Calculations on a La_Ba center (18-fold site) in Ba3Ga5 (P6_3/mmc) (site fraction 1/12) with DFT-LDA yield an electronic DOS in a window of about ±0.4 eV centered on the Fermi energy of 0.487 states/eV per atom.